First-principles data

Q: What does r2SCAN+rVV10 give for monoclinic (P21/c) Hf0.5Zr0.5O2 with Sc on 9.38% of the cation sites and P on 9.38% of the cation sites (stress-free, one quasi-random Hf13Zr13Sc3P3O64 cell)?
A: The average Bader charge of Sc is 2.12 e, the average Bader charge of Hf is 2.72 e, the average Bader charge of Zr is 2.68 e, the average Bader charge of P is 3.87 e and the average Bader charge of O is -1.38 e.

Q: What does r2SCAN ΔSCF on HSE06 geometries give for a Hf atom (bonded to 6 O at 2.02 to 2.64 Å and 1 Si at 2.69 Å; 1.9 Å from the defect's centre; 1.1 Å into the monoclinic HfO2 from the interface) at an O vacancy (charge -1; spin moment 1 μB; 0.6 Å into the amorphous SiO2 from the interface) in a stack of m-HfO$_{2}$(001)/a-SiO$_{2}$ heterostructure (remark: atoms' shifts narrowly missed their lab check; one small model of the interface; the mean of any spin-split line; the frozen core made Hf's shifts 21% too large in test molecules)?
A: The ΔBE of Hf 4f (reference: mean line inside monoclinic HfO$_{2}$, defect absent) is -1.58 eV.

Q: What does HSE06 give for the ($\mathrm{Ga_{Si}}$ + $\mathrm{Mn_{i}}$) complex in silicon-I (overall spin moment 5 μB when the defect charge is +1, 4 μB when it is 0) (remark: the carrier changes its orbital on the way; such barriers missed their lab check, and real ones can be far lower)?
A: The E$_{b}$ (Marcus), electron capture, q = +1 is 0.10 eV and the ΔE$_{b}$ for h⁺ capture (Marcus), initial charge state 0 is 2.06 eV.

Q: What does r2SCAN with semicore states give for an O atom (bonded to 2 In and 1 Ga at 1.84 to 2.14 Å) in In-Ga-O in the amorphous phase (In:Ga at. ratio 1:1) (pristine, quenched model 7) (remark: such values missed their lab check; a learned potential made the glass)?
A: The electric quadrupole coupling constant C_Q of the O-17 nucleus is 5.28 MHz.

Task: estimate the r2SCAN result for the ($\mathrm{N_{O}}$ + $\mathrm{Ti_{Mg}}$) complex in periclase (magnesia) (charge state +1, C_4v symmetry).
Answer: N–Ti bond length at the defect 1.808 angstrom and total spin moment m$_{spin}$ 0 μ_B

Q: What does scalar-relativistic PBE0 give for a pair of neutral La and Pb atoms in vacuum (lowest-energy state found, zero impact parameter, as a function of c.m. collision energy) (remark: not checked against measurements)?
A: The minimum interatomic separation R$_{min}$ in a collision at 300 eV is 1.055 angstrom, the minimum interatomic separation R$_{min}$ in a collision at 1000 eV is 0.791 angstrom and the minimum interatomic separation R$_{min}$ in a collision at 3000 eV is 0.582 angstrom.

Q: What does rev-vdW-DF2 give for Nb-doped stepped Rh(211) (one dopant atom on the Rh site 2.2 Å below the surface)?
A: The perpendicular height of niobium measured from the outermost atoms of the clean surface is -2.14 angstrom, the off-site displacement of Nb is 0.10 angstrom, the minimum Nb–Rh interatomic distance is 2.57 angstrom, the net charge on niobium (Bader partitioning) is 1.42 e and the maximum relaxation distance of any host atom is 0.06 angstrom.

Q: What does r2SCAN give for an O vacancy with added 2 H near the interface of HfO2 on GaN(0001) (0.8 Å into the amorphous HfO2 from interface 1, the Ga face, (0001), of GaN against HfO2) (remark: one site in one model; includes a wider rearrangement of the stack; the same calculation in HSE06 missed its lab check)?
A: The (+2/0) charge transition level above the VBM of GaN is 2.05 eV.

Task: estimate the r2SCAN+rVV10 result for the reaction O-Ta(NMe2)4* + N2H4 → O-Ta(NMe2)3(NHNH2)* + HNMe2 (co-reactant's ligand exchange; following O-H* + Ta(NMe2)5 → O-Ta(NMe2)4* + HNMe2; the grafted Ta is bonded to one O of the surface) on α-cristobalite SiO$_{2}$(101) surface with 4.9 single silanol groups/nm² (1.63 nm² supercell) (remark: the saddle covers only a later part of the step).
Answer: calculated band gap of the thin slab at the transition state (surface states included) 3.51 eV

Task: estimate the r2SCAN result for beryllium-doped AlAs (F-43m) with a dopant concentration of 3.4×10²⁰ atoms/cm³ (1.56% of the aluminum replaced) (periodic dopants in charge state q = 0, undoped lattice parameters from r2SCAN, w/o SOC) (remark: the same calculation in HSE06 missed its lab check).
Answer: hole optical mass 0.549 m_e and unscreened plasma frequency 0.926 eV

Task: estimate the rev-vdW-DF2 result for SiH$_{2}$Cl on PF$_{3}$-precovered (4.0 nm⁻²) Si-terminated tetragonal MoSi$_{2}$(112) (surface cell area 1.24 nm²) (remark: the surface itself rearranges; the layer rearranges into a lower form than its reference; an adsorbed state may be short-lived; the layer has a lower arrangement that the search missed; the search may have missed a lower arrangement of the layer).
Answer: shortest Si_ads–Si_surf distance 2.37 angstrom, intra-adsorbate Si–H bond length 1.49 angstrom and intra-adsorbate Si–Cl bond length 2.09 angstrom

Q: What does HSE06+D3(BJ)//r2SCAN+rVV10 give for a 2-atom Mg cluster on monolayer MoSe2 (unreacted with the surface) (remark: the same calculation in r2SCAN+rVV10 missed its lab check)?
A: The total energy difference, heaped or upright configuration minus flat-lying configuration is 0.35 eV.

Q: What does HSE06 give for the ($\mathrm{C_{N}}$ + $\mathrm{Mg_{Al}}$) complex in wurtzite aluminum nitride (charge -1, spin 1/2, about C3v symmetry, nucleus: Al with 4 N at 1.86 to 1.91 Å, 4.92 Å from the atom with the most spin, mean of 3 alike)?
A: The e²qQ/h of ²⁷Al is -1.97 MHz, the quadrupole asymmetry parameter is 0.31, the net spin within the atom's Voronoi cell is 0.002 electrons and the spin-up minus spin-down p occupation in the atom's PAW sphere is 0.001 electrons.

Task: estimate the PBEsol on r2SCAN geometries result for a $\mathrm{Hf_{Al}}$ center in AlCTa$_{2}$ [P6$_{3}$/mmc, hexagonal] (remark: not checked against measurements).
Answer: Hf impurity formation energy, referenced to bulk Hf and bulk Al 0.78 eV

Task: estimate the r2SCAN+rVV10 result for one V atom on a free-standing octahedral (1T) ZrS$_{2}$ monolayer missing one S atom from the upper face and a nearest S atom from the lower face (where the adatom comes to rest).
Answer: Bader partial charge of vanadium 1.02 e, m$_{Hirshfeld}$(V) 1.94 μ_B, total magnetization 3 μ_B, closest V–S distance 2.29 angstrom and closest V–Zr distance 2.92 angstrom

Task: estimate the r2SCAN result for an O atom (bonded to 2 In and 1 Ga; 3.49 Å from the defect) at an O vacancy (charge 0; the missing O was bonded to 1 In, 1 Ga and 2 Zn; nearest metals Ga at 1.6 Å, In at 1.6 Å, Zn at 2.7 Å, Zn at 2.9 Å and Ga at 3.1 Å) in In-Ga-Zn oxide (amorphous, 1:1:2 metal atomic ratio) (remark: not checked against measurements; a learned potential made the glass; with the core hole its sign may differ).
Answer: initial-state O 1s core-level shift (CLS) from the mean O binding energy in the defect-free film -0.07 eV and ΔE$_{B}$(O 1s, initial state) with respect to the same site in the defect-free cell -0.08 eV

Task: estimate the optB88-vdW on rev-vdW-DF2 geometries result for an ordered monolayer of the amine C10H6F17N (R-NH2 → RNH2*, R = 1H,1H,2H,2H-perfluorodecyl) on pristine Ti(0001) (surface density 2.69 molecules per nm², 1 in each cell) (remark: not checked against measurements; r2SCAN+rVV10's magnetism here may be an artefact; noisy by about 0.05 eV).
Answer: bare-surface work function Φ$_{0}$ 4.58 eV

Q: What does LAK on r2SCAN geometries give for an O atom (bonded to 1 In, 2 Ga and 1 Zn; to 1 In and 2 Ga without the defect; 3.41 Å from the defect) at an O vacancy (charge 0; the missing O was bonded to 1 Ga and 2 Zn; nearest metals Zn at 1.5 Å, Ga at 1.7 Å, Zn at 1.9 Å, Ga at 3.2 Å and In at 3.6 Å) in In-Ga-Zn oxide (amorphous, 1:4:1 metal atomic ratio) (remark: such values missed their lab check; a learned potential made the glass; includes a lasting rearrangement of the glass)?
A: The electric quadrupole coupling constant C_Q of the O-17 nucleus is 3.79 MHz.

Q: What does HSE06 give for an O vacancy near the interface of SiO2 on Si(111) (0.6 Å into the amorphous SiO2 from interface 1, at a site bonded to 2 Si) (remark: one site in one model; one charge is only metastable; this method missed its lab check)?
A: The vertical charge transition level above the Si VBM (charge +2 → +1) is 0.01 eV, the lattice relaxation energy following the vertical +2 → +1 transition is 0.26 eV and the mass-weighted distortion ΔQ (+2/+1) is 2.5 amu^½ Å.

Q: What does PBEsol on HSE06 geometries give for Al on Si's site next to interstitial H in ZrSiO4 [I41/amd] (charge -1, spin 1/2, about C1 symmetry, nucleus: Zr with 8 O at 2.17 to 2.34 Å and 1 H at 2.49 Å, with the most spin) (remark: hardly checked against measurements for such a metal; this charge is never the stable one; the orbital term is left out, and may be large; the isotropic part lacks core polarization)?
A: The axial hyperfine parameter b of ⁹¹Zr (defined by A∥ = a + 2b) is 18.8 MHz.

Task: estimate the r2SCAN molecular dynamics result for a knocked-on tungsten atom in tungsten disulphide (2H phase, one run with a 15.7 eV PKA bonded to 6 S atoms, 150-atom cell at 0 K, r2SCAN+rVV10 lattice constants, PKA launched ~3° off [0001] and 48° from the vector to a bonded neighbour, aimed 0.2 Å wide of the S atom 4.7 Å in front).
Answer: distance of the primary knock-on atom (PKA) from its initial position at 93.67 fs 2.04 angstrom, distance of the primary knock-on atom (PKA) from its initial position at 141.45 fs 2.52 angstrom, distance of the primary knock-on atom (PKA) from its initial position at 209.66 fs 2.59 angstrom, distance of the primary knock-on atom (PKA) from its initial position at 314.23 fs 2.08 angstrom and distance of the primary knock-on atom (PKA) from its initial position at 473.35 fs 2.32 angstrom

Q: What does HSE06 (partly with r2SCAN force constants) + T-matrix give for a $\mathrm{Ni_{i}}$ center in 4H-silicon carbide (4H, q = +1, 1 unpaired spin(s)) (remark: not checked against measurements; the defect's scattering is probably a little low; a charged defect's resonance can depend on the cell's size; leaves out scattering by the defect's spin or reorientation; rough, as its electronic state depends on the k-points)?
A: The frequency of the lowest phonon-scattering resonance, sharp or broad, determined from scattering phase shifts is 3.6 THz.

Task: estimate the HSE06 on r2SCAN+rVV10 geometries result for wurtzite AlN with Mg on 12.5% of the cation sites and Zr on 12.5% of the cation sites, with the dopants confined to every second basal plane (stress-free, Al36Mg6Zr6N48 cell, lowest unconstrained path found for polarization reversal in 48 formula units) (remark: not checked against measurements).
Answer: energy barrier for polarization reversal 71.4 meV per formula unit

Q: What does HSE06-D3(BJ)//r2SCAN+rVV10 give for the etch step HCl(g) → Cl (on 1 Ti) + H (on 1 O), with the surface's Ti-F formed (HCl splitting its H-Cl bond, starting over Ti and O) on fluorinated anatase TiO$_{2}$(001) with 4.7 terminal F per nm² (1.28 nm² surface cell) (remark: not checked against measurements)?
A: The intrinsic barrier from the adsorbed state is 0.19 eV, the energy of the transition state relative to the isolated reactants is 0.01 eV, the reverse barrier is 0.61 eV and the overall barrier height, max(E$_{j}$ − E$_{i}$) for state j after state i is 0.19 eV.

Q: What does RPBE//rev-vdW-DF2 give for H$_{2}$ adsorbed on Cl-precovered Mo(321) with 7.2 Cl atoms per nm² (surface cell area 1.11 nm²) (remark: the same calculation in rev-vdW-DF2 missed its lab check on clean surfaces; it may split as it lands)?
A: The coverage-induced change in adsorption energy from the clean surface (positive if weaker) is 0.22 eV.

Task: estimate the rev-vdW-DF2 result for the reaction H2* → 2 H* on Si-terminated Mo3Si(110) precovered with 17.7 H per nm² (surface cell area 1.35 nm²) (remark: this method missed its lab check on clean surfaces' barriers; the layer rearranges into a higher form than its reference, and a lower one may exist; an adsorbed state may be short-lived; the search may have missed a lower arrangement of the layer).
Answer: reverse activation barrier from the separately adsorbed products 0.34 eV

Q: What does r2SCAN give for the ($\mathrm{O_{i}}$ + $\mathrm{O_{i}}$) complex in hafnia [Pca2$_{1}$, orthorhombic] (charge 0, at a 3-fold site of O, C1 symmetry, atom: the other of the defect's two O, with 1 O and 3 Hf as neighbours)?
A: The largest eigenvalue of the on-site force-constant matrix (all other atoms held fixed) is 29.6 eV/Å², the on-site force constant along the intermediate principal axis (all other atoms fixed) is 18.6 eV/Å² and the lowest eigenvalue of the single-atom Hessian (all other atoms frozen) is 5.60 eV/Å².

Q: What does r2SCAN+rVV10//rev-vdW-DF2 give for Hf(CH3)2(NH3)Cp2 adsorbed on Hf/N-terminated HfN(100) (remark: the same calculation in rev-vdW-DF2 missed its lab check; an adsorbate's ring lies on the surface, and has nearly left its metal)?
A: The formation energy referenced to solid Hf and gas-phase CH$_{4}$, NH$_{3}$ and H$_{2}$ is 8.69 eV.

Task: estimate the detailed balance with unit sticking on optB88-vdW//rev-vdW-DF2 result for Ir(100) with adsorbed NH$_{3}$ (remark: the same calculation in rev-vdW-DF2 missed its lab check on binding energies).
Answer: lg(k$_{des}$/s⁻¹) at T = 200 °C 1.9, lg(k$_{des}$/s⁻¹) at T = 300 °C 4.1 and lg(k$_{des}$/s⁻¹) at T = 400 °C 5.7

Task: estimate the RPBE//r2SCAN+rVV10 result for the etch reaction GaF3(s) + THF(g) → GaF3(THF)(g) of GaF$_{3}$ bulk [R-3c] (remark: only r2SCAN+rVV10 has a lab check's verdict).
Answer: energy change of the overall reaction per etched atom 0.26 eV

Task: estimate the PW6B95-D3(BJ)//ωB97X-D3(BJ) result for the gas-phase reaction MoO$_{2}$(NH$_{2}$)Br + NH$_{3}$ → MoO$_{2}$(NH$_{2}$)$_{2}$ + HBr (remark: the same calculation in ωB97M-V missed its lab check on activation energies; the saddle lies below the separated products).
Answer: singlet TS enthalpy relative to isolated reactants (T = 298 K) 57.8 kJ/mol

Q: What does r2SCAN with semicore states give for an O atom (bonded to 1 Ga and 3 Zn at 1.84 to 2.09 Å) in amorphous Ga-Zn oxide (Ga:Zn = 1:2) (defect-free, quenched sample 7) (remark: such values missed their lab check; a learned potential made the glass)?
A: The electric quadrupole coupling constant C_Q of the O-17 nucleus is 3.44 MHz.